Computed values

Within DFT (LDA), C54 titanium digermanide in Fddd (uniaxially strained by -1.5% along [001]) is found to have a density of states within about 0.2 eV of the Fermi level of 0.356 states/eV per atom, an energy relative to the unstrained cell of 3.106 meV/atom and a uniaxial stress, positive in tension of -4.886 GPa.
orthorhombic LaGeN2F in Cmcm (uniaxially strained by -2.4% along [100]) was studied in evGW0@r2SCAN, where its calculated band gap equals 3.01 eV.
Within DFT-r2SCAN, orthorhombic ScPb in Cmcm is found to have a volume of 25.2 Å³ per atom.
Within DD-PBE0, rhombohedral GaAl3BP5 in R3m ((0001) in-plane biaxial strain of -2%) is found to have a calculated smallest direct gap of 1.785 eV.